DFT results

| formula | case | functional | distance from the Nb solute to the nearest Ru atom [Å] | Bader charge on the Nb solute atom [e] | niobium solute atomic volume from Voronoi analysis [Å3] |
|---|---|---|---|---|---|
| Nb atom at the [1-100]-axis symmetric tilt grain boundary on the (11-23) plane of hcp Ru | most energetically favourable site, 1 impurity atom per 0.83 nm² | DFT-r2SCAN | 2.69 | 1.33 | 15.9 |